Simulation summary

NiC2N2S2 in C2/m, neutral native C interstitial, 42-atom cell, from the pure elements; LDA (remark: doubtful: it includes the strain energy of another functional's geometry); formation energy: 1.8 eV
Y6Rh5Ga in Immm, (001) surface, 21.7 Å film; rev-vdW-DF2; work function: 3.6 eV
BaCdOPo(11-20) surface in P6_3mc, 11.1 Å film; r2SCAN; electron affinity: 2.7 eV
MgPb2S3 in P-3m1; r2SCAN+rVV10; calculated widest gap near the Fermi level: 0.637 eV; calculated gap between filled and empty levels: 0.637 eV